DFT results

gas-phase reaction Sn(SMe)4 → Sn(SMe)3 + SMe by a collision-limit estimate on ωB97M(2)//PBE0-D3(BJ) (remark: not checked against measurements) => upper limit of log10 k∞ (k∞ in s⁻¹) at 200 °C -11.3, upper limit of log10 k∞ (k∞ in s⁻¹) at 300 °C -5.8, upper limit of log10 k∞ (k∞ in s⁻¹) at 400 °C -2.0
gas-phase reaction [BeEt2]2 → 2 BeEt2 by a collision-limit estimate on PBE0-D3(BJ) (remark: not checked against measurements) => upper limit of log10 k∞ (k∞ in s⁻¹) at 200 °C 7.7, upper limit of log10 k∞ (k∞ in s⁻¹) at 300 °C 9.8, upper limit of log10 k∞ (k∞ in s⁻¹) at 400 °C 11.3
gas-phase reaction Zr(OMe)3(OiPr) → Zr(OMe)2(OiPr) + OMe by a collision-limit estimate on ωB97M(2)//PBE0-D3(BJ) (remark: not checked against measurements) => upper limit of log10 k∞ (k∞ in s⁻¹) at 200 °C -32.0, upper limit of log10 k∞ (k∞ in s⁻¹) at 300 °C -22.9, upper limit of log10 k∞ (k∞ in s⁻¹) at 400 °C -16.5
gas-phase reaction BiMe2(OSiMe3) → BiMe2 + OSiMe3 by a collision-limit estimate on CCSD(T)//PBE0-D3(BJ) (remark: not checked against measurements) => upper limit of log10 k∞ (k∞ in s⁻¹) at 200 °C -17.4, upper limit of log10 k∞ (k∞ in s⁻¹) at 300 °C -11.0, upper limit of log10 k∞ (k∞ in s⁻¹) at 400 °C -6.6
gas-phase reaction SnMe2(NH2)2 → SnMe(NH2)2 + Me by a collision-limit estimate on ωB97M-V//PBE0-D3(BJ) (remark: not checked against measurements) => upper limit of log10 k∞ (k∞ in s⁻¹) at 200 °C -12.2, upper limit of log10 k∞ (k∞ in s⁻¹) at 300 °C -6.8, upper limit of log10 k∞ (k∞ in s⁻¹) at 400 °C -3.0
gas-phase reaction Hf(NHiPr)(NMe2)3 → Hf(NMe2)3 + NHiPr by a collision-limit estimate on r2SCAN-D4//PBE0-D3(BJ) (remark: not checked against measurements) => upper limit of log10 k∞ (k∞ in s⁻¹) at 200 °C -23.5, upper limit of log10 k∞ (k∞ in s⁻¹) at 300 °C -15.8, upper limit of log10 k∞ (k∞ in s⁻¹) at 400 °C -10.4
the gas-phase reaction Hf(NEtMe)(OMe)3 → Hf(OMe)3 + NEtMe by a collision-limit estimate on PBE0-D3(BJ) (remark: not checked against measurements) => upper limit of log10 k∞ (k∞ in s⁻¹) at 200 °C -18.4, upper limit of log10 k∞ (k∞ in s⁻¹) at 300 °C -11.5, upper limit of log10 k∞ (k∞ in s⁻¹) at 400 °C -6.6
gas-phase reaction Cu(nacnac)(PH3) → Cu(nacnac) + PH3, nacnac: N,N'-dimethyl-2,4-pentanediiminato by a collision-limit estimate on CCSD(T)//PBE0-D3(BJ) (remark: not checked against measurements) => upper limit of log10 k∞ (k∞ in s⁻¹) at 200 °C 5.7, upper limit of log10 k∞ (k∞ in s⁻¹) at 300 °C 7.7, upper limit of log10 k∞ (k∞ in s⁻¹) at 400 °C 9.0
gas-phase reaction Hf(NH2)3(NMe2) → Hf(NH2)3 + NMe2 by a collision-limit estimate on r2SCAN-D4//PBE0-D3(BJ) (remark: not checked against measurements; a structure keeps a stray imaginary mode) => upper limit of log10 k∞ (k∞ in s⁻¹) at 200 °C -20.5, upper limit of log10 k∞ (k∞ in s⁻¹) at 300 °C -13.6, upper limit of log10 k∞ (k∞ in s⁻¹) at 400 °C -8.7
gas-phase reaction Re(CO)5 → Re(CO)4 + CO by a collision-limit estimate on r2SCAN-D4//PBE0-D3(BJ) (remark: not checked against measurements) => upper limit of log10 k∞ (k∞ in s⁻¹) at 200 °C -6.0, upper limit of log10 k∞ (k∞ in s⁻¹) at 300 °C -1.7, upper limit of log10 k∞ (k∞ in s⁻¹) at 400 °C 1.2
gas-phase reaction BMe2(NSi2H6) → BMe2 + NSi2H6, NSi2H6: disilylamido by a collision-limit estimate on r2SCAN-D4//PBE0-D3(BJ) (remark: not checked against measurements) => upper limit of log10 k∞ (k∞ in s⁻¹) at 200 °C -37.1, upper limit of log10 k∞ (k∞ in s⁻¹) at 300 °C -27.1, upper limit of log10 k∞ (k∞ in s⁻¹) at 400 °C -20.0
gas-phase reaction GeCpMe3 → GeMe3 + Cp by a collision-limit estimate on PBE0-D3(BJ) (remark: not checked against measurements) => upper limit of log10 k∞ (k∞ in s⁻¹) at 200 °C -9.7, upper limit of log10 k∞ (k∞ in s⁻¹) at 300 °C -4.6, upper limit of log10 k∞ (k∞ in s⁻¹) at 400 °C -1.0
gas-phase reaction TiCp2H2 → TiCp2H + H by a collision-limit estimate on ωB97M-V//PBE0-D3(BJ) (remark: not checked against measurements) => upper limit of log10 k∞ (k∞ in s⁻¹) at 200 °C -6.9, upper limit of log10 k∞ (k∞ in s⁻¹) at 300 °C -2.8, upper limit of log10 k∞ (k∞ in s⁻¹) at 400 °C 0.1
gas-phase reaction Zr(NCO)4 → Zr(NCO)3 + NCO by a collision-limit estimate on CCSD(T)//PBE0-D3(BJ) (remark: not checked against measurements) => upper limit of log10 k∞ (k∞ in s⁻¹) at 200 °C -35.5, upper limit of log10 k∞ (k∞ in s⁻¹) at 300 °C -25.9, upper limit of log10 k∞ (k∞ in s⁻¹) at 400 °C -19.2
gas-phase reaction Cd(OH)2 → Cd(OH) + OH by a collision-limit estimate on r2SCAN-D4//PBE0-D3(BJ) (remark: not checked against measurements) => upper limit of log10 k∞ (k∞ in s⁻¹) at 200 °C -18.8, upper limit of log10 k∞ (k∞ in s⁻¹) at 300 °C -12.5, upper limit of log10 k∞ (k∞ in s⁻¹) at 400 °C -8.1
gas-phase reaction RuCpEt(CO)2 → RuEt(CO)2 + Cp by a collision-limit estimate on ωB97M(2)//PBE0-D3(BJ) (remark: not checked against measurements; far from the other functionals) => upper limit of log10 k∞ (k∞ in s⁻¹) at 200 °C -25.2, upper limit of log10 k∞ (k∞ in s⁻¹) at 300 °C -17.2, upper limit of log10 k∞ (k∞ in s⁻¹) at 400 °C -11.6